CsSm2CuSe4 (Cmcm), (130) surface / DFT (r2SCAN) (remark: may be polar) / surface energy: 0.7 J m-2
Ti5Nb2Mo5 (C2/m) / DFT (r2SCAN) / mean atomic volume: 16 Å³/atom